Q: What does r²SCAN+rVV10 give for Mn_5 on clean AlN(10-10) (adsorbed without reacting with the surface) (remark: this method missed its lab check)?
A: The energy of the heaped or upright form less the flat-lying form is 1.41 eV.

Q: What does PW6B95-D3(BJ)//ωB97X-D3(BJ) give for the gas-phase reaction Mo(MeCp)(CO)2(NO) + C6H5OH → Mo(OC6H5)(CO)2(NO) + MeCpH (second reactant: a molecular model of a phenolic hydroxyl; surface modeled: an oxidised carbon mask, or a resist; MeCpH: 1-methylcyclopentadiene) (remark: not checked against measurements; the saddle lies below the separated products)?
A: The H(TS) − H(separated reactants) at 298 K on the singlet (S = 0) surface is 118.1 kJ/mol.

Q: What does PBE0-D3(BJ)//ωB97X-D3(BJ) give for the reactant complex of the gas-phase reaction MoO2Br2 + cyclo[NHSiH2NHSiH2] → MoO(cyclo[NSiH2NHSiH2])(OH)Br2 (singlet; second reactant: a molecular model of a silazane ring of two Si; surface modeled: silicon nitride) (remark: not checked against measurements; a structure keeps a stray imaginary mode)?
A: The H − H(separated reactants) at 298 K is -55.7 kJ/mol.

Q: What does r²SCAN-D4/SMD//B3LYP-D4 give for the aqueous oxidation of the Si-P bond of SiH2(OH)-PH2 (a cluster model of phosphorus-doped silicon) by HO2⁻ (3 extra explicit H2O, [etchant] = 1 M, multistep oxidation pathway) (remark: this method missed its lab check)?
A: The largest free energy barrier at 25 °C measured from the reactants or any preceding minimum is 36.8 kJ/mol and the log10 of the per-bond transition state theory rate in s⁻¹ at 25 °C in 1 M etchant is 6.3.

Task: estimate the HISS result for N on O's site in beta-Ga2O3 in C2/m (on the O site with 3 Ga neighbours at a mean 1.87 Å, net spin 0 μB at charge +1 and 1 μB at charge 0) (remark: a lower electronic state was found; such values missed their lab check).
Answer: relaxation energy in charge state +1, from the equilibrium geometry of charge state 0 2.68 eV

Q: What does LAK + Landauer transport give for the Al-terminated θ-CuAl2(110) / about 10 Å of melt-quenched TiN / Al-terminated θ-CuAl2(110) junction (best of 3 small samples by total energy, bottom/middle/top order, close-packed rows ∥ close-packed rows) (remark: the same calculation in r2SCAN missed its lab check on sharp joins of pure metals; a learned potential made the glass)?
A: The RA product is 5.26 fΩ m², the R̄ is 82.1 % and the area-normalised Landauer conductance, G/A is 0.1563 ×10¹⁵ S/m².

Q: What does rev-vdW-DF2 give for Hf(NMe2)4 adsorbed on bare Pt(111) (coverage 0.94 per nm², intact) (remark: the same calculation in r2SCAN+rVV10 missed its lab check)?
A: The Ead (negative values indicate attraction to the surface) is -3.52 eV.

Q: What does LAK on r²SCAN geometries give for an O atom (bonded to 1 In, 1 Ga and 1 Zn; to 1 In and 2 Ga without the defect; 3.77 Å from the defect) at interstitial H (charge -1; as a hydroxyl; nearest metals Zn at 2.5 Å, Ga at 2.5 Å, Zn at 2.5 Å, In at 2.6 Å and In at 2.8 Å) in a-InGaZnO (In:Ga:Zn = 3:1:1) (remark: such values missed their lab check; a learned potential made the glass; it may ionize in a larger cell; metals trap two of the electrons, and in HSE06 such forms are almost never as stable as charge +1; includes a lasting rearrangement of the glass; the sign means little, as η is near 1)?
A: The NQCC C_Q for ¹⁷O is -3.76 MHz.

Task: estimate the PBE0-D3(BJ)//ωB97X-D3(BJ) result for the reactant-complex minimum on the gas-phase potential energy surface for the oxidative addition Co(CO)₃ + HI → CoHI(CO)₃ (multiplicity = 2) (remark: not checked against measurements).
Answer: H − H(separated reactants) at 298 K -38.9 kJ/mol

Q: What does binary-encounter-Bethe (BEB) theory on Hartree-Fock orbitals with an ωB97M-V threshold give for gaseous InMe(hfac) (name: (hexafluoroacetylacetonato)(methyl)indium) (remark: not checked against measurements)?
A: The total EI cross section (8 eV) is 0.0170 Å², the total EI cross section (10 eV) is 0.295 Å², the total EI cross section (12 eV) is 0.766 Å², the total EI cross section (15 eV) is 1.75 Å², the total EI cross section (20 eV) is 4.34 Å² and the total EI cross section (30 eV) is 10.4 Å².

Q: What does PBE0-D3(BJ)//ωB97X-D3(BJ) give for ZrI⁻ formation by electron attachment to gas-phase ZrI₂ with loss of a neutral iodine atom (remark: not checked against measurements)?
A: The 0 K thermochemical limit for the reaction is 2.79 eV.

Q: What does HSE06+D3(BJ)//r²SCAN+rVV10 give for Ir_6 on clean GaN(10-10) (lowest total energy among the structures sampled, no cluster-surface reaction) (remark: the same calculation in r2SCAN+rVV10 missed its lab check; a larger cell may hold a lower, longer shape; rests on an intact structure that is metastable against reacting with the surface; the program warned about an electronic state; the flat form isn't level)?
A: The energy released per atom when isolated adatoms aggregate into the cluster (positive if exothermic) is 1.59 eV, the Eb = (E_slab + n E_atom − E_cluster/slab)/n is 5.15 eV and the reaction energy for dissociation into adsorbed fragments of 4 and 2 atoms is 2.32 eV.

Task: estimate the r²SCAN on r²SCAN+rVV10 geometries result for the reaction Mg-O + H2O → Mg-OH + H-O of one molecule with one Mg-O bond in amorphous CaMgSi₂O₆ network (on average for 3 bonds taken as representative) (remark: barely checked against measurements; a learned potential made the glass; probably about 0.2 eV too low, to judge by coupled cluster on molecules; the search is unsure in glasses with a metal; at some sites the attacked bond doesn't fully break).
Answer: energy of the activated complex relative to the free gas and the bare glass 1.00 eV

Q: What does r²SCAN ΔSCF on r²SCAN+rVV10 geometries give for a surface Co atom (bonded to H and 9 Co; level with the adsorbate-free surface's top heavy atom; one of 6 alike) beside reacted GeH4 (split into GeH (on Co) and 3 × H (on Co)) on pristine Co(0001) (θ = 1.19 nm⁻²) (remark: its lab check passed, but had no case like this; its calibration, in a metal, may not carry over; other products may be lower; about the mean of a spin-split line)?
A: The Fermi-referenced Co 2p3/2 XPS binding energy calibrated to a single measured peak is 778.41 eV.

Task: estimate the scalar-relativistic Hartree-Fock result for a free pair of neutral technetium and tellurium atoms (lowest state found, referenced to the free atoms) (remark: not checked against measurements).
Answer: energy relative to the separated atoms at R = 0.8 Å 638.8 eV, energy relative to the separated atoms at R = 0.9 Å 405.2 eV, energy relative to the separated atoms at R = 1 Å 265.9 eV, energy relative to the separated atoms at R = 1.1 Å 177.5 eV, energy relative to the separated atoms at R = 1.2 Å 119.4 eV and energy relative to the separated atoms at R = 1.3 Å 81.31 eV

Task: estimate the r2SCAN result for an O atom (bonded to 1 Ga and 2 Zn; 2.96 Å from the defect) at interstitial H (charge -1; as a hydroxyl; nearest metals Ga at 2.5 Å, Ga at 2.6 Å, Ga at 2.6 Å, In at 2.7 Å and Ga at 3.4 Å) in a-InGaZnO (In:Ga:Zn = 1:2:1) (remark: such values missed their lab check; a learned potential made the glass; metals trap two of the electrons, and in HSE06 such forms are almost never as stable as charge +1; includes a lasting rearrangement of the glass).
Answer: NQCC C_Q for ¹⁷O 4.97 MHz and electric-field-gradient (EFG) asymmetry η 0.57